neutral complex [Mg(C₂O₄)(H₂O)₄] in water, octahedral, singlet, ligand bound by 2 carboxyl O; ligand, in any protonation state: oxalate; B3LYP-D4/C-PCM with 12 explicit outer waters; mean Mg–O_carboxyl distance 2.081 angstrom; average Mg–OH₂ bond length 2.091 angstrom; number of H-bonds donated to outer-shell waters 8; number of hydrogen bonds accepted from outer-sphere water molecules 5